Relaxed structures from a DFT study of interstitial H near the interface of Al2O3 on In0.5Ga0.5As(110)

They can include metastable forms and reference structures, such as a clean host or a free molecule. Learned potentials proposed many of the starting structures, and made any amorphous part.

A periodic cell (Al60As54Ga30H5In24O90, charge -1), relaxed in r2SCAN:
263
Lattice="11.849 0 0 0 12.4576 0 0.4713 -0.3127 30.4117" pbc="T T T"
As 1.626 4.131 0.107
As 1.61 8.256 0.163
As 7.357 8.274 0.151
As 1.615 12.452 0.3
As 7.813 4.16 0.428
Ga 3.063 6.201 0.454
Ga 9.059 1.911 0.659
Ga 8.89 6.471 0.663
Ga 8.931 10.04 0.719
Ga 2.744 2.112 0.847
Ga 2.725 10.315 0.8
As 7.712 12.293 0.785
H 8.509 12.294 2.073
In 0.22 4.146 2.344
In 6.013 8.213 2.419
In 0.278 8.25 2.438
In 6.1 4.19 2.491
As 4.393 6.171 2.547
As 10.446 6.224 2.541
In 0.168 12.368 2.509
As 10.489 2.041 2.622
As 4.437 2.146 2.599
As 4.389 10.28 2.588
As 10.427 10.255 2.63
In 5.821 12.427 2.684
As 7.577 8.204 4.528
As 1.746 -0.024 4.629
Ga 8.999 2.017 4.638
As 1.69 4.144 4.563
As 7.693 4.118 4.575
Ga 9.047 6.2 4.621
As 1.725 8.248 4.631
Ga 8.911 10.274 4.615
As 7.581 12.407 4.644
Ga 3.08 2.094 4.7
Ga 3.117 6.185 4.656
Ga 3.069 10.325 4.696
As 10.28 10.339 6.614
In 11.939 -0.043 6.666
As 10.368 2.044 6.705
As 4.488 2.095 6.734
In 0.117 4.13 6.67
In 6.117 4.126 6.674
As 4.483 6.158 6.703
As 10.375 6.209 6.707
In 0.109 8.315 6.723
In 6.055 8.252 6.677
As 4.469 10.341 6.719
In 6.039 -0.012 6.772
As 1.767 8.076 8.747
Ga 3.062 10.207 8.75
As 7.654 -0.035 8.829
H 2.345 0.789 8.828
Ga 9.017 2.035 8.797
Ga 3.149 2.104 8.831
As 1.706 4.075 8.765
As 7.664 4.111 8.798
Ga 3.096 6.068 8.754
Ga 9.021 6.188 8.796
As 7.656 8.26 8.761
Ga 9.032 10.341 8.768
As 0.899 11.217 8.771
As 4.478 6.168 10.805
In 6.047 8.259 10.834
In 11.967 8.336 10.783
As 4.481 10.353 10.766
In 6.034 0.005 10.902
In 11.941 -0.031 10.872
As 4.492 2.104 10.92
As 10.365 2.06 10.883
In 6.111 4.136 10.919
In 11.98 4.127 10.866
As 10.386 6.212 10.883
As 10.267 10.348 10.914
Ga 3.102 6.205 12.838
Ga 3.161 10.343 12.83
As 1.779 -0.047 12.896
As 1.763 4.12 12.938
As 1.744 8.292 12.867
Ga 8.831 10.321 12.875
As 7.566 0.001 13.027
Ga 3.132 2.046 12.994
Ga 8.979 2.033 12.957
As 7.641 4.128 13.044
Ga 9.012 6.193 12.957
As 7.56 8.2 12.98
In 11.859 -0.105 14.827
As 10.466 2.061 14.949
In 11.963 8.363 14.925
As 10.251 10.305 14.851
As 4.566 10.412 14.865
In 12.045 4.122 15.026
As 4.339 6.17 14.975
As 10.45 6.204 14.998
In 5.978 4.104 15.111
In 5.961 8.215 15.056
As 4.437 2.011 15.162
In 6.225 0.013 15.317
Ga 2.593 6.47 16.692
Ga 3.03 10.345 16.738
As 1.581 -0.081 16.926
Ga 8.931 10.286 16.921
Ga 2.784 2.034 17.014
As 7.905 3.872 16.968
Ga 9.021 6.054 16.991
Ga 9.547 1.829 17.237
As 7.567 8.081 17.165
As 1.387 8.516 17.151
As 1.485 4.265 17.331
As 7.818 0.007 17.449
H 4.001 10.489 17.987
H 7.201 3.98 18.308
O 3.583 6.63 18.326
O 10.333 9.97 18.288
O 10.779 2.788 18.44
O 3.401 1.435 18.901
O 9.972 5.53 18.853
O 10.455 0.45 19.076
O 4.979 4.051 19.133
Al 11.32 4.4 19.057
Al 10.99 11.323 19.203
Al 2.102 0.131 19.284
Al 3.782 5.266 19.392
Al 3.863 7.831 19.578
Al 7.042 8.426 19.607
O 5.161 9.011 19.572
Al 9.741 9.086 19.723
O 8.048 9.856 19.683
O 0.796 11.162 19.736
O 8.766 7.645 19.884
Al 11.157 1.796 19.954
Al 4.024 2.666 19.992
O 6.269 11.549 20.064
O 2.78 4.063 20.239
O 1.104 1.349 20.272
Al 9.005 6.009 20.251
Al 4.855 10.6 20.317
O 3.201 11.273 20.259
O 5.937 2.284 20.412
Al 6.243 4.001 20.386
O 0.73 5.7 20.431
O 2.306 8.356 20.361
O 7.349 5.372 20.538
O 4.519 6.478 20.522
Al 1.892 10.097 20.543
O 10.947 3.591 20.724
O 11.29 8.523 20.67
Al 6.318 0.658 20.753
O 10.069 10.718 20.768
Al 8.108 11.183 20.759
Al 0.797 7.385 20.907
O 8.047 0.508 21.114
O 6.691 7.931 21.385
Al 1.664 4.6 21.497
Al 5.937 6.303 21.604
O 10.673 1.189 21.703
O 3.549 2.128 21.681
Al 1.856 1.771 21.798
O 5.447 4.48 21.917
O 9.833 5.912 21.873
Al 11.179 9.934 21.973
O 5.249 0.398 22.078
O 4.975 10.17 22.097
Al 9.013 1.391 22.235
Al 10.224 4.179 22.238
O 1.189 9.951 22.159
O 7.758 10.466 22.39
O 1.139 3.186 22.53
Al 6.453 9.24 22.539
O 8.748 3.127 22.606
O 2.625 5.422 22.727
O 0.573 7.075 22.723
O 1.42 0.483 22.966
Al 4.826 1.957 22.999
Al 10.63 7.137 23.002
Al 11.472 0.407 23.065
O 5.199 6.577 23.175
O 10.416 8.865 23.179
Al 4.758 11.589 23.232
Al 4.325 5.011 23.34
O 11.035 11.227 23.298
O 8.938 0.42 23.717
O 11.132 4.367 23.73
Al 1.966 9.649 23.719
O 2.895 8.167 23.828
O 6.454 1.95 23.893
Al 1.964 6.606 23.92
Al 7.955 11.366 23.944
Al 7.6 3.286 24.108
O 4.278 3.402 24.054
O 3.211 10.878 24.138
O 4.094 0.717 24.161
O 6.135 8.725 24.176
O 6.257 11.667 24.189
Al 0.471 2.979 24.315
O 11.187 1.539 24.382
Al 4.529 7.636 24.406
Al 2.35 0.552 24.494
O 6.935 4.745 24.645
O 10.128 6.699 24.625
Al 10.713 10.021 24.595
O 3.599 6.015 24.916
O 0.695 9.664 24.911
O 2.067 2.225 24.965
O 8.857 10.252 24.953
Al 9.506 1.26 25.235
Al 6 0.644 25.28
O 8.825 2.904 25.347
Al 11.236 5.322 25.271
O 0.907 6.387 25.394
Al 3.695 2.782 25.59
O 12.098 3.83 25.874
Al 6.555 8.508 25.896
O 2.058 -0.212 26.048
O 7.72 0.454 25.965
Al 3.332 11.019 25.977
O 7.526 7.009 26.065
O 4.822 8.172 26.127
Al 9.277 7.025 26.157
O 5.022 1.798 26.341
Al 6.857 5.306 26.277
O 4.94 11.467 26.308
O 10.772 10.319 26.363
Al 3.781 5.602 26.649
O 2.992 3.98 26.75
O 10.195 5.637 26.765
O 2.524 9.702 26.823
Al 0.653 9.944 26.766
Al 8.985 10.095 26.784
O 10.087 1.405 26.884
O 7.137 9.817 26.923
O 5.378 5.427 27.067
Al 1.182 6.817 27.142
Al 8.99 3.046 27.151
Al 1.324 3.664 27.285
O 9.454 8.367 27.28
O 2.901 6.957 27.432
O 7.74 4.309 27.473
Al 3.739 8.559 27.524
O 12.147 8.275 27.573
Al 7.928 0.338 27.732
Al 5.763 10.734 27.697
Al 1.764 0.305 27.842
O 0.947 1.958 27.818
O 0.739 5.277 27.951
O 0.499 11.444 27.957
O 9.079 11.461 27.976
Al 4.97 1.216 28.091
O 3.406 0.55 28.241
Al 11.089 1.844 28.247
O 6.288 -0.122 28.303
O 8.039 1.992 28.267
O 10.41 3.497 28.311
Al 10.854 5.203 28.358
O 4.741 9.582 28.481
Al 10.667 8.249 28.622
Al 10.727 11.475 28.791
Al 6.957 3.33 28.854
O 5.432 2.585 29.022
O 10.513 6.605 29.348
O 10.701 0.697 29.503
O 10.586 9.808 29.482
H 4.605 5.898 29.716

A periodic cell (Al60As54Ga30H5In24O90, net moment 1 μB), relaxed in r2SCAN:
263
Lattice="11.849 0 0 0 12.4576 0 0.4713 -0.3127 30.4117" pbc="T T T"
As 1.683 4.114 0.084
As 7.342 8.271 0.142
As 1.621 8.249 0.167
As 1.668 0.03 0.276
As 7.811 4.15 0.423
Ga 3.085 6.194 0.452
Ga 9.059 1.899 0.646
Ga 8.87 6.462 0.648
Ga 8.904 10.041 0.71
Ga 2.726 10.323 0.776
As 7.697 12.293 0.784
Ga 2.86 2.126 0.893
H 8.473 12.3 2.085
In 0.212 4.144 2.267
In 6.053 4.094 2.439
In 0.26 8.232 2.409
In 6.052 8.226 2.427
In 0.156 12.361 2.423
As 4.44 6.18 2.539
As 10.423 6.213 2.533
In 5.766 0.043 2.647
As 10.482 2.043 2.622
As 4.414 10.287 2.562
As 10.423 10.255 2.617
As 4.333 2.167 2.795
As 1.658 4.206 4.489
Ga 8.972 2.017 4.638
As 7.637 4.116 4.562
Ga 3.125 6.169 4.604
Ga 9.03 6.173 4.616
As 1.729 8.222 4.595
As 7.625 8.242 4.557
Ga 3.08 10.276 4.639
Ga 8.979 10.318 4.642
As 1.683 12.298 4.564
As 7.571 12.404 4.616
Ga 2.582 2.039 5.291
H 1.529 2.048 6.55
In 0.144 4.053 6.633
In 11.94 8.242 6.646
In 6.062 -0.064 6.75
In 0.129 -0.045 6.664
As 10.324 2.015 6.705
In 6.08 4.111 6.677
As 4.439 6.164 6.701
As 10.359 6.159 6.71
In 6.049 8.229 6.66
As 4.455 10.323 6.695
As 10.343 10.338 6.702
As 4.502 2.036 6.828
As 1.692 8.253 8.736
Ga 3.07 10.317 8.744
As 1.715 -0.054 8.771
As 7.639 -0.061 8.837
Ga 3.091 2.032 8.85
Ga 8.999 2.013 8.793
As 1.693 4.109 8.776
As 7.636 4.097 8.799
Ga 3.06 6.168 8.758
Ga 9.013 6.161 8.792
As 7.636 8.238 8.761
Ga 9.001 10.31 8.766
As 4.445 6.165 10.806
In 6.049 8.225 10.845
In 11.974 8.253 10.842
As 4.47 10.321 10.777
As 10.354 10.329 10.83
In 11.977 -0.057 10.853
In 6.031 -0.039 10.911
As 4.429 2.027 10.946
As 10.361 2.025 10.88
In 6.047 4.085 10.89
In 11.978 4.088 10.88
As 10.371 6.172 10.881
Ga 3.155 10.31 12.848
Ga 8.917 10.34 12.843
As 1.754 -0.092 12.924
Ga 3.107 6.157 12.867
As 1.752 8.249 12.896
As 7.61 8.224 12.948
As 7.591 -0.02 13.01
Ga 3.114 1.995 13.043
Ga 8.989 2.021 12.965
As 1.753 4.081 12.954
As 7.608 4.104 13.007
Ga 8.998 6.162 12.956
In 11.856 -0.124 14.869
In 11.946 8.317 14.936
As 10.263 10.284 14.854
As 4.571 10.387 14.861
As 10.453 2.037 14.983
In 12.037 4.093 15.047
As 4.379 6.157 14.975
As 10.429 6.168 14.997
In 6.002 8.209 15.041
In 6.016 4.082 15.131
As 4.456 1.999 15.172
In 6.231 -0.014 15.302
Ga 2.619 6.454 16.689
Ga 3.025 10.317 16.732
As 1.612 -0.085 16.925
Ga 8.917 10.255 16.921
Ga 2.803 2.036 17.029
As 7.928 3.826 16.991
Ga 9.02 6.019 17.015
As 1.387 8.49 17.141
As 7.57 8.057 17.17
Ga 9.61 1.753 17.325
As 1.502 4.264 17.323
As 7.811 -0.028 17.429
H 3.997 10.439 17.974
H 7.154 3.982 18.285
O 3.589 6.635 18.328
O 10.33 9.982 18.279
O 10.825 2.818 18.459
O 3.403 1.444 18.903
O 9.978 5.54 18.861
O 10.472 0.485 19.021
O 4.982 4.056 19.141
Al 11.347 4.436 19.102
Al 10.98 11.339 19.198
Al 2.105 0.134 19.292
Al 3.792 5.276 19.403
Al 3.863 7.839 19.582
Al 7.039 8.432 19.617
O 5.163 9.019 19.576
Al 9.74 9.094 19.718
O 8.047 9.863 19.677
O 0.788 11.175 19.73
O 8.763 7.652 19.878
Al 11.173 1.817 19.968
Al 4.024 2.675 19.998
O 6.266 11.556 20.067
O 2.776 4.076 20.236
O 3.197 11.27 20.246
O 1.109 1.354 20.277
Al 9.001 6.018 20.259
O 2.296 8.357 20.349
Al 4.854 10.604 20.331
O 5.937 2.287 20.416
Al 6.244 4.004 20.399
O 0.709 5.691 20.413
O 7.348 5.377 20.539
O 4.521 6.491 20.527
Al 1.881 10.099 20.536
O 10.946 3.598 20.747
O 11.289 8.536 20.656
Al 6.311 0.663 20.767
O 10.069 10.739 20.755
Al 8.095 11.186 20.762
Al 0.785 7.385 20.898
O 8.045 0.514 21.106
O 6.694 7.937 21.39
Al 1.659 4.603 21.502
Al 5.936 6.31 21.612
O 10.669 1.176 21.686
O 3.548 2.139 21.683
Al 1.858 1.775 21.809
O 5.444 4.489 21.921
O 9.828 5.92 21.878
Al 11.175 9.944 21.97
O 5.232 0.397 22.079
O 4.97 10.171 22.102
Al 9.01 1.394 22.232
O 1.185 9.956 22.154
Al 10.213 4.188 22.255
O 7.757 10.47 22.391
O 1.138 3.191 22.534
Al 6.451 9.244 22.548
O 8.745 3.128 22.607
O 2.623 5.432 22.721
O 0.567 7.07 22.71
O 1.415 0.485 22.967
Al 4.818 1.96 23.007
Al 10.627 7.141 23.009
Al 11.467 0.41 23.063
O 5.195 6.585 23.18
O 10.413 8.869 23.169
Al 4.75 11.591 23.242
Al 4.321 5.018 23.348
O 11.03 11.23 23.295
O 8.938 0.422 23.711
O 11.131 4.375 23.738
Al 1.96 9.654 23.719
O 2.889 8.173 23.825
O 6.45 1.95 23.888
Al 1.961 6.612 23.921
Al 7.953 11.37 23.949
Al 7.592 3.286 24.11
O 4.273 3.406 24.056
O 3.202 10.884 24.141
O 4.087 0.72 24.167
O 6.13 8.73 24.182
O 6.254 11.672 24.184
Al 0.469 2.984 24.324
O 11.18 1.548 24.373
Al 4.523 7.644 24.41
Al 2.342 0.551 24.499
O 6.929 4.748 24.643
O 10.128 6.708 24.631
Al 10.709 10.022 24.594
O 3.592 6.02 24.916
O 0.687 9.661 24.909
O 2.063 2.226 24.967
O 8.854 10.25 24.953
Al 9.501 1.262 25.233
Al 5.998 0.643 25.281
O 8.819 2.905 25.347
Al 11.236 5.327 25.28
O 0.904 6.395 25.395
Al 3.692 2.783 25.594
O 12.098 3.834 25.882
Al 6.552 8.51 25.901
O 2.04 -0.216 26.049
O 7.722 0.448 25.958
Al 3.325 11.026 25.985
O 7.523 7.012 26.066
O 4.818 8.175 26.13
Al 9.273 7.03 26.163
O 5.028 1.803 26.338
Al 6.853 5.31 26.276
O 4.939 11.464 26.301
O 10.768 10.322 26.363
Al 3.777 5.605 26.649
O 2.991 3.982 26.751
O 10.191 5.641 26.769
O 2.519 9.704 26.825
Al 0.649 9.947 26.767
Al 8.981 10.097 26.785
O 10.086 1.407 26.882
O 7.133 9.819 26.927
O 5.374 5.432 27.067
Al 1.179 6.822 27.145
Al 8.988 3.05 27.15
Al 1.326 3.667 27.297
O 9.45 8.371 27.287
O 2.898 6.96 27.436
O 7.738 4.313 27.472
Al 3.735 8.563 27.524
O 12.144 8.279 27.581
Al 7.925 0.338 27.727
Al 5.757 10.737 27.697
O 0.945 1.959 27.825
Al 1.76 0.304 27.851
O 0.735 5.282 27.957
O 0.493 11.443 27.966
O 9.076 11.462 27.98
Al 4.97 1.219 28.088
O 3.411 0.539 28.213
Al 11.087 1.846 28.245
O 6.286 -0.119 28.298
O 8.033 1.993 28.26
O 10.407 3.498 28.314
Al 10.85 5.205 28.36
O 4.732 9.588 28.486
Al 10.663 8.252 28.626
Al 6.952 3.33 28.846
Al 10.722 11.475 28.793
O 5.425 2.59 29.02
O 10.505 6.606 29.354
O 10.696 0.701 29.506
O 10.578 9.809 29.494
H 4.628 5.93 29.717

A periodic cell (Al60As54Ga30H5In24O90, charge +1), relaxed in r2SCAN:
263
Lattice="11.849 0 0 0 12.4576 0 0.4713 -0.3127 30.4117" pbc="T T T"
As 1.693 4.137 0.1
As 1.633 8.214 0.141
As 7.371 8.26 0.155
As 1.654 0.004 0.261
As 7.825 4.149 0.419
Ga 3.124 6.198 0.453
Ga 9.084 1.912 0.624
Ga 8.909 6.456 0.641
Ga 2.771 10.301 0.638
Ga 8.943 10.029 0.709
Ga 2.816 2.112 0.799
As 7.752 12.287 0.782
H 8.569 12.305 2.058
In 0.265 4.128 2.306
In 0.294 8.22 2.396
In 6.075 8.204 2.431
As 4.435 10.266 2.443
In 0.192 12.362 2.442
In 6.144 4.169 2.485
As 10.473 6.189 2.521
As 10.519 2.04 2.595
As 4.48 2.124 2.596
As 4.453 6.163 2.562
As 10.472 10.245 2.612
In 5.867 12.407 2.652
As 7.694 8.22 4.525
Ga 3.061 10.305 4.475
As 7.647 -0.042 4.62
Ga 9.047 2.031 4.613
As 1.711 4.116 4.551
As 7.691 4.106 4.609
Ga 3.147 6.147 4.631
Ga 9.091 6.168 4.596
As 1.761 8.213 4.586
Ga 9.024 10.315 4.622
As 1.749 12.399 4.584
Ga 3.086 2.058 4.656
As 4.725 10.316 6.309
In 0.138 4.092 6.649
In 6.165 8.13 6.64
In 0.123 8.263 6.634
In 0.132 12.387 6.649
In 6.138 0.05 6.747
As 4.443 2.036 6.742
As 10.391 2.01 6.704
In 6.086 4.092 6.703
As 4.462 6.154 6.721
As 10.397 6.171 6.704
As 10.37 10.329 6.692
H 3.763 10.248 7.51
As 7.668 -0.052 8.847
As 1.679 -0.01 8.786
Ga 9.042 2.023 8.802
Ga 3.102 2.054 8.837
As 1.701 4.099 8.77
As 7.666 4.088 8.798
Ga 3.103 6.153 8.789
Ga 9.039 6.163 8.794
As 1.669 8.21 8.772
As 7.673 8.241 8.773
Ga 9.027 10.327 8.772
Ga 2.799 10.327 9.19
As 4.459 6.145 10.831
In 6.066 8.192 10.85
As 10.357 10.327 10.843
In 6.047 0 10.919
In 11.944 -0.036 10.907
As 4.434 2.038 10.918
As 10.356 2.039 10.905
In 6.076 4.084 10.895
In 11.993 4.083 10.896
As 10.367 6.143 10.894
In 11.939 8.232 10.903
As 4.517 10.317 10.87
As 1.759 -0.09 12.939
Ga 3.11 6.16 12.894
As 1.756 8.247 12.919
Ga 3.151 10.315 12.93
Ga 8.907 10.349 12.856
As 7.585 -0.018 13.024
Ga 3.11 2.005 13.038
Ga 8.977 2.029 12.996
As 1.759 4.086 12.965
As 7.599 4.102 13.026
Ga 8.989 6.159 12.974
As 7.612 8.224 12.956
In 11.846 -0.117 14.882
In 11.925 8.314 14.948
As 10.258 10.287 14.858
As 4.572 10.382 14.917
As 10.446 2.04 14.996
As 4.379 6.159 14.994
As 10.421 6.161 15.002
In 12.032 4.093 15.057
In 6.004 8.206 15.056
As 4.449 2 15.164
In 6.007 4.084 15.154
In 6.223 -0.004 15.323
Ga 2.607 6.457 16.701
Ga 2.993 10.305 16.761
As 1.606 -0.083 16.927
Ga 8.908 10.265 16.927
Ga 2.793 2.04 17.028
As 7.924 3.826 17
Ga 9.011 6.021 17.025
As 7.57 8.063 17.176
As 1.357 8.478 17.152
Ga 9.609 1.745 17.343
As 1.497 4.265 17.326
As 7.801 -0.023 17.442
H 3.947 10.411 18.015
H 7.146 3.996 18.288
O 3.58 6.646 18.336
O 10.321 9.993 18.281
O 10.82 2.828 18.459
O 3.395 1.453 18.897
O 9.969 5.547 18.859
O 10.466 0.497 19.014
O 4.976 4.069 19.141
Al 11.34 4.446 19.105
Al 10.972 11.349 19.201
Al 2.098 0.143 19.295
Al 3.788 5.289 19.412
Al 3.856 7.851 19.588
Al 7.03 8.443 19.624
O 5.158 9.029 19.586
Al 9.731 9.103 19.72
O 8.04 9.873 19.682
O 0.781 11.185 19.728
O 8.753 7.661 19.874
Al 11.167 1.828 19.969
Al 4.017 2.684 19.993
O 6.256 11.563 20.072
O 2.769 4.086 20.236
O 1.102 1.364 20.275
Al 8.991 6.028 20.257
Al 4.844 10.613 20.342
O 3.188 11.285 20.259
O 5.926 2.296 20.416
Al 6.237 4.013 20.401
O 0.699 5.701 20.412
O 2.286 8.37 20.351
O 7.34 5.386 20.54
O 4.514 6.503 20.534
Al 1.872 10.113 20.541
O 10.939 3.606 20.746
O 11.275 8.544 20.662
Al 6.304 0.672 20.766
O 10.061 10.751 20.758
Al 8.085 11.195 20.768
Al 0.775 7.396 20.898
O 8.038 0.523 21.105
O 6.69 7.946 21.397
Al 1.652 4.614 21.501
Al 5.931 6.32 21.617
O 10.66 1.182 21.683
O 3.542 2.143 21.677
Al 1.852 1.782 21.806
O 5.438 4.497 21.924
O 9.818 5.931 21.875
Al 11.161 9.953 21.974
O 5.235 0.409 22.088
O 4.963 10.182 22.114
Al 9.002 1.402 22.232
Al 10.203 4.199 22.249
O 1.17 9.968 22.155
O 7.745 10.481 22.398
O 1.134 3.198 22.531
O 8.737 3.138 22.607
Al 6.442 9.25 22.556
O 2.614 5.443 22.722
O 0.558 7.083 22.71
O 1.408 0.493 22.964
Al 4.811 1.974 23
Al 10.616 7.152 23.006
Al 11.461 0.416 23.06
O 5.188 6.595 23.184
O 10.4 8.879 23.176
Al 4.746 11.604 23.249
Al 4.314 5.029 23.348
O 11.015 11.239 23.302
O 8.923 0.433 23.714
O 11.124 4.385 23.729
Al 1.947 9.664 23.717
O 2.88 8.185 23.834
O 6.445 1.968 23.891
Al 1.951 6.622 23.919
Al 7.942 11.379 23.955
Al 7.591 3.304 24.109
O 4.263 3.415 24.053
O 3.185 10.901 24.138
O 4.082 0.738 24.171
O 6.12 8.74 24.192
O 6.244 11.686 24.204
Al 0.46 2.991 24.31
O 11.17 1.556 24.367
Al 4.515 7.653 24.415
Al 2.337 0.554 24.494
O 10.116 6.714 24.628
Al 10.696 10.032 24.601
O 6.919 4.758 24.653
O 3.587 6.029 24.918
O 0.677 9.676 24.912
O 2.051 2.229 24.969
O 8.84 10.26 24.965
Al 9.499 1.275 25.229
Al 6.011 0.683 25.267
O 8.813 2.916 25.35
Al 11.223 5.334 25.269
O 0.895 6.396 25.393
Al 3.685 2.781 25.585
O 12.08 3.838 25.869
Al 6.542 8.515 25.908
O 2.04 -0.206 26.049
O 7.715 0.467 25.966
Al 3.308 11.018 25.979
O 7.511 7.016 26.075
O 4.809 8.183 26.143
Al 9.261 7.032 26.159
O 5.024 1.807 26.345
Al 6.841 5.314 26.286
O 4.912 11.441 26.327
O 10.755 10.318 26.376
Al 3.773 5.607 26.647
O 2.988 3.983 26.745
O 10.183 5.645 26.765
O 2.504 9.702 26.83
Al 0.639 9.946 26.767
Al 8.966 10.096 26.793
O 10.08 1.411 26.88
O 7.118 9.815 26.95
O 5.365 5.433 27.084
Al 1.175 6.818 27.141
Al 8.974 3.049 27.153
Al 1.318 3.668 27.261
O 9.437 8.368 27.292
O 2.891 6.958 27.44
O 7.722 4.308 27.482
Al 3.721 8.564 27.531
O 12.139 8.275 27.58
Al 7.908 0.337 27.731
Al 5.735 10.729 27.715
Al 1.752 0.319 27.828
O 0.94 1.974 27.822
O 0.735 5.272 27.952
O 0.489 11.455 27.959
O 9.064 11.466 27.986
Al 4.962 1.215 28.087
O 3.391 0.568 28.238
Al 11.082 1.854 28.236
O 6.272 -0.125 28.31
O 8.026 1.99 28.273
O 10.394 3.501 28.318
Al 10.85 5.203 28.348
O 4.7 9.589 28.528
Al 10.659 8.25 28.618
Al 10.716 11.48 28.778
Al 6.939 3.324 28.852
O 5.419 2.569 29.051
O 10.512 6.6 29.353
O 10.697 0.709 29.502
O 10.584 9.81 29.488
H 4.692 5.904 29.745
